Compound	System	Theory	Remark	Result
substitutional copper on an molybdenum site in a-Mo2C	averaged over sites	DFT-r2SCAN	a learned potential made the glass	net atomic charge of Cu from Bader analysis -0.13 e; atoms-in-molecules (AIM) volume of Cu 12.1 Å³; Cu magmom 0.0 Bohr magnetons; nearest-neighbor distance of Cu 2.15 Å
4H-SiC	Sc_Si center, lattice site of multiplicity 2 and Wyckoff letter a, bonded to 4 C, bond lengths averaging 1.88 Å	DFT-r2SCAN	-	number of unpaired electrons (q = 0) 1; number of unpaired electrons (q = -1) 0.0